Computed values

The neutral hydrogen interstitial (H(i)) in strontium copper silicide Sr2CuSi (R3m) (28-atom cell) was studied in OFR2, where its density of states within about 0.4 eV of the Fermi level equals 0.603 states/eV per atom.

Within hybrid DFT (HSE06), substitutional carbon on the boron site (C(B)) in calcium iridium boride Ca2IrB (R3m) (1 in 13) is found to have a density of states within about 0.4 eV of the Fermi level of 0.443 states/eV per atom.

Within DFT (PBEsol), a neutral La vacancy in La3Y5S8 (R-3m) (32-atom cell) is found to have a density of states within about 0.4 eV of the Fermi level of 0.420 states/eV per atom.

Within DFT (PBEsol), a neutral vacant tin site (Va(Sn)) in intermetallic BaIr2Sn2 (I4/mmm) (25-atom cell) is found to have a density of states within about 0.4 eV of the Fermi level of 0.556 states/eV per atom.